| Compound | Case | Theory | Remark | Result |
|---|---|---|---|---|
| the reaction CH2CHCHCH* → CHCHCHCH* + H* on Mo(110) | - | harmonic transition-state theory on rev-vdW-DF2 | this method missed its lab check on barriers | decadic logarithm of the forward rate coefficient in s⁻¹ at 200 °C 11.1; decadic logarithm of the forward rate coefficient in s⁻¹ at 300 °C 11.5; decadic logarithm of the forward rate coefficient in s⁻¹ at 400 °C 11.8; log10 of the backward rate constant in site⁻¹ s⁻¹ at 300 °C and unit coverages 5.0 |
| Ru(CH2CHCCH2)(ads) → Ru(ads) + CH2CHCCH2(ads) on Ru(10-15) | - | harmonic transition-state theory on r2SCAN+rVV10//rev-vdW-DF2 | the same calculation in rev-vdW-DF2 missed its lab check on barriers | decadic logarithm of the forward rate coefficient in s⁻¹ at 200 °C 3.0; decadic logarithm of the forward rate coefficient in s⁻¹ at 300 °C 4.8; decadic logarithm of the forward rate coefficient in s⁻¹ at 400 °C 6.1; log10 of the backward rate constant in site⁻¹ s⁻¹ at 300 °C and unit coverages 4.7 |
| breakdown of RhCl(CO)2* into RhCl(CO)* and CO* on an Rh(111) surface carrying a preadsorbed H layer of 6.0 atoms per nm² | A = 1.01 nm² | harmonic transition-state theory on RPBE//rev-vdW-DF2 | the saddle has no imaginary mode on a rigid slab; the saddle is mainly another motion than the bond's breaking; may be too fast, as any rise to the separated fragments isn't counted | decadic logarithm of the forward rate coefficient in s⁻¹ at 200 °C 10.6; decadic logarithm of the forward rate coefficient in s⁻¹ at 300 °C 11.0; decadic logarithm of the forward rate coefficient in s⁻¹ at 400 °C 11.2; log₁₀ of the reaction probability per gas-surface collision at 300 °C, without blocking by the layer 0.0 |
| the reaction CO* → C* + O* on Ir(111) precovered with 3.9 C per nm² | 1.03 nm² cell | harmonic transition-state theory on optB88-vdW//rev-vdW-DF2 | the same calculation in rev-vdW-DF2 missed its lab check on clean surfaces' barriers; the barrier may be too high, as the path starts above the reactants' lowest state; the search may have missed a lower arrangement of the layer | decadic logarithm of the forward rate coefficient in s⁻¹ at 200 °C -29.2; decadic logarithm of the forward rate coefficient in s⁻¹ at 300 °C -22.0; decadic logarithm of the forward rate coefficient in s⁻¹ at 400 °C -16.9; log10 of the backward rate constant in site⁻¹ s⁻¹ at 300 °C and unit coverages -0.1; log₁₀ of the reaction probability per gas-surface collision at 300 °C, without blocking by the layer -21.1 |